## ZnTe:Li (F-43m, N_Li = 2.8×10²⁰ cm⁻³, 1.56% of Zn sites), neutral impurity under periodic boundary conditions, site-symmetry group -43m, cell constrained to the undoped r2SCAN+rVV10 lattice
r²SCAN results
remark: not checked against measurements
mean nearest-neighbor distance of Li: 2.650 Å
displacement of Li from the lattice site: 0.00 Å
mean nearest-neighbor distance of the replaced atom in the undoped host: 2.633 Å